Calculated properties

When Li5Zn2P3 in Imm2, No. 44 is calculated with LAK, the theoretical band gap is 2.13 eV.